Calculated properties

According to r²SCAN, the LaNiAgSi2 (100) surface (P4/nmm, No. 129) (6.3 Å thick film) has a surface energy σ of 1.47 J m⁻².
At the r²SCAN level, the Si4CGe3 (100) surface (I-42m, No. 121) (10.5 Å thick film) shows a surface energy σ of 1.53 J m⁻².
At the PBEsol level, the (100) surface of K2MgGeS4 (C2) (10.6 Å film) shows a surface energy σ of 0.32 J m⁻².
According to optPBE-vdW, the TiTa4Mo5 (101) surface (P4/mmm, No. 123) (9.4 Å thick film) (remark: doubtful: it includes the strain energy of another functional's geometry) has a surface energy σ of 3.07 J m⁻².
According to r²SCAN+rVV10, the thortveitite-type cobalt pyroarsenate (110) surface (5.0 Å thick film) has a surface energy σ of 0.75 J m⁻².
At the PET-OMAD-S (machine-learned potential) level, the Ti2Mo (001) surface (I4/mmm, No. 139) (18.9 Å thick film) shows a surface energy σ of 1.41 J m⁻².
At the LDA level, the Cs2Te3 (100) surface (Immm, No. 71) (4.4 Å thick film) (remark: doubtful: it includes the strain energy of another functional's geometry) shows a surface energy σ of 0.22 J m⁻².
At the HSE06 level, the AlB2-type zirconium diboride (10-11) surface (12.9 Å thick film) (remark: doubtful: it includes the strain energy of another functional's geometry) shows a surface energy σ of 3.11 J m⁻².
According to r²SCAN, the V8Mo (100) surface (I4/mmm, No. 139) (13.4 Å thick film) has a surface energy σ of 2.71 J m⁻².
According to PET-OMat-S (machine-learned potential), the In2AlSb3 (010) surface (Imm2, No. 44) (13.5 Å thick film) has a surface energy σ of 0.37 J m⁻².
At the r²SCAN level, the Sc4Te4Se (110) surface (C2/m, No. 12) (15.1 Å thick film) shows a surface energy σ of 0.97 J m⁻².
At the WC level, the ZrPd2In (110) surface (Fm-3m, No. 225) (9.2 Å thick film) (remark: doubtful: it includes the strain energy of another functional's geometry) shows a surface energy σ of 1.51 J m⁻².